{"compound": "1T-TiTe2", "space_group": "P-3m1", "system": "Nb substituting for Ti, 1 in 9", "method": "r2SCAN+D3(BJ)", "substitution energy [eV]": 1.09}
{"compound": "Sn6Ir4Zr", "system": "(001)-cut slab, ≈10-Å-thick layer with the outermost Sn substituted by Pb, indices in the ordered crystal's lattice basis", "method": "r2SCAN", "D(E) averaged from about 0.2 eV below to about 0.2 eV above EF [states/eV per atom]": 0.464}
{"compound": "TiWPt2Si4", "space_group": "P4/mmm", "system": "neutral Pt vacancy (next to 2 Pt, 8 Si and 4 W), 32-atom cell, from the pure elements", "method": "r2SCAN", "E_form [eV]": 1.66}
{"compound": "WPd2Pt6", "space_group": "Immm", "method": "PBEsol", "volume [Å3/atom]": 14.9}